DFT results

formula  functional  remark  result
hydrogen transfer from adsorbed SiH$_{2}$N(CH$_{3}$)$_{2}$ to the Si-terminated (10-11) surface of hexagonal MoSi$_{2}$ to form adsorbed SiHN(CH$_{3}$)$_{2}$  r²SCAN+rVV10//rev-vdW-DF2  the same calculation in rev-vdW-DF2 missed its lab check; the surface itself rearranges  forward activation barrier from the adsorbed reactant 0.06 eV
surface reaction Mo(N(CH$_{3}$)$_{2}$)_ads → Mo_ads + N(CH$_{3}$)$_{2}$_ads on Mo(111)  RPBE//rev-vdW-DF2  -  forward activation barrier from the adsorbed reactant 1.29 eV
the reaction Ti(N(CH3)2)3* → Ti(N(CH3)2)2* + N(CH3)2* on Si-terminated C49-TiSi2(021) (axes a < c < b)  optB88-vdW//rev-vdW-DF2  the same calculation in rev-vdW-DF2 missed its lab check  forward activation barrier from the adsorbed reactant 0.14 eV
the reaction RhO(MeCp)* → Rh(MeCp)* + O* on Rh(111)  r²SCAN+rVV10//rev-vdW-DF2  the same calculation in rev-vdW-DF2 missed its lab check; the slab's lower magnetic state isn't used  forward activation barrier from the adsorbed reactant 0.16 eV
the reaction CNH* → NH* + C* on Ir(111)  r²SCAN+rVV10//rev-vdW-DF2  the same calculation in rev-vdW-DF2 missed its lab check  forward activation barrier from the adsorbed reactant 1.74 eV
reaction N$_{2}$* → 2 N* on Al-terminated RuAl(100)  optB88-vdW//rev-vdW-DF2  the same calculation in rev-vdW-DF2 missed its lab check  forward activation barrier from the adsorbed reactant 0.93 eV; energy of the activated complex relative to the reactant in the gas phase 0.21 eV
reaction Ni(EtCp)2* → Ni(cyclo[C(CHCH3)CHCHCHCH])(EtCp)* + H* on Al/Ni-terminated NiAl(110)  r²SCAN+rVV10//rev-vdW-DF2  the same calculation in rev-vdW-DF2 missed its lab check  forward activation barrier from the adsorbed reactant 1.11 eV; energy of the activated complex relative to the reactant in the gas phase 0.09 eV
dissociation of adsorbed CH$_{3}$C(C)CH into adsorbed CH$_{2}$C(C)CH and H on Ru(10-15)  RPBE//rev-vdW-DF2  -  forward activation barrier from the adsorbed reactant 0.94 eV
scission of surface-bound H$_{2}$ to 2 surface-bound H atoms on the Al/Rh termination of RhAl(110)  RPBE//rev-vdW-DF2  it probably has a faster way to split  forward activation barrier from the adsorbed reactant 0.02 eV; energy of the activated complex relative to the reactant in the gas phase -0.28 eV
SiHCH$_{2}$CHCH$_{2}$ dissociation into CH$_{2}$CHCH$_{2}$ and SiH on the Si-terminated (011) surface of IrSi (lattice axes b < a < c)  RPBE//rev-vdW-DF2  -  forward activation barrier from the adsorbed reactant 0.29 eV
the reaction CH2CH* → C2H2* + H* on Si-terminated CoSi2(111)  rev-vdW-DF2  this method missed its lab check  forward activation barrier from the adsorbed reactant 1.04 eV
splitting of CH$_{3}$C(CH$_{2}$)NCCH$_{2}$* into CH$_{3}$C(CH$_{2}$)N* and CH$_{2}$C* on the NiSi$_{2}$(111) surface with silicon as the outermost layer  r²SCAN+rVV10//rev-vdW-DF2  the same calculation in rev-vdW-DF2 missed its lab check  forward activation barrier from the adsorbed reactant 1.17 eV; energy of the activated complex relative to the reactant in the gas phase -1.59 eV
SiHN(CH$_{3}$)$_{2}$ dissociation into N(CH$_{3}$)$_{2}$ and SiH on the Si-terminated (011) surface of PtSi (lattice axes b < a < c)  RPBE//rev-vdW-DF2  -  forward activation barrier from the adsorbed reactant 0.58 eV
Co(CH$_{2}$CHCH)_ads → Co_ads + CH$_{2}$CHCH_ads on cobalt (0001)  RPBE//rev-vdW-DF2  the saddle has no imaginary mode on a rigid slab  forward activation barrier from the adsorbed reactant 0.10 eV
the reaction W((CH3)3CN)2(N(CH3)2)* → W((CH3)3CN)2* + N(CH3)2* on W(110)  RPBE//rev-vdW-DF2  -  forward activation barrier from the adsorbed reactant 1.39 eV
the reaction Ir(CH2CHCH2)(CO)3* → Ir(CH2CHCH2)(CO)2* + CO* on Al/Ir-terminated IrAl(110)  optB88-vdW//rev-vdW-DF2  the same calculation in rev-vdW-DF2 missed its lab check  forward activation barrier from the adsorbed reactant 0.53 eV; energy of the activated complex relative to the reactant in the gas phase -2.97 eV
dissociation of adsorbed CCO into adsorbed C2 and O on Pt(111)  optB88-vdW//rev-vdW-DF2  the same calculation in rev-vdW-DF2 missed its lab check  forward activation barrier from the adsorbed reactant 3.94 eV
surface reaction SiH$_{2}$N(CH$_{3}$)$_{2}$_ads → SiHN(CH$_{3}$)$_{2}$_ads + H_ads on NiSi(010) terminated by both Ni and Si atoms (axis convention b < a < c)  r²SCAN+rVV10//rev-vdW-DF2  the same calculation in rev-vdW-DF2 missed its lab check  forward activation barrier from the adsorbed reactant 0.17 eV
Ta(NH$_{2}$)I$_{3}$(ads) → Ta(NH$_{2}$)I$_{2}$(ads) + I(ads) on ε-TaN(10-11) (N termination)  RPBE//rev-vdW-DF2  further bonds break past the saddle  forward activation barrier from the adsorbed reactant 0.00 eV
dissociation of adsorbed CH$_{3}$CNCH$_{3}$ into adsorbed CH$_{3}$NCCH$_{2}$ and H on the Al/Sc-terminated Al$_{3}$Sc(111) surface  RPBE//rev-vdW-DF2  -  forward activation barrier from the adsorbed reactant 1.01 eV
O atom transfer from adsorbed MoOBr to the Si-terminated Mo$_{3}$Si(110) surface, leaving MoBr*  RPBE//rev-vdW-DF2  -  forward activation barrier from the adsorbed reactant 0.89 eV
reaction CH3NH* → CH3N* + H* on Si-terminated ZrSi2(021) (axes c < a < b)  optB88-vdW//rev-vdW-DF2  the same calculation in rev-vdW-DF2 missed its lab check  forward activation barrier from the adsorbed reactant 1.26 eV
SiCl$_{3}$CH$_{3}$* fragmentation step giving CH$_{3}$* + SiCl$_{3}$* on an Cu(111) slab  optB88-vdW//rev-vdW-DF2  the same calculation in rev-vdW-DF2 missed its lab check; a lower path, on which other bonds change too, may exist; only an estimate, as no saddle converged; further bonds break past the saddle  forward activation barrier from the adsorbed reactant 1.67 eV; energy of the activated complex relative to the reactant in the gas phase 1.14 eV
the reaction Mo(NH2)I* → Mo(NH2)* + I* on Mo/N-terminated β-Mo2N(001)  RPBE//rev-vdW-DF2  the program warned about an electronic state  forward activation barrier from the adsorbed reactant 0.41 eV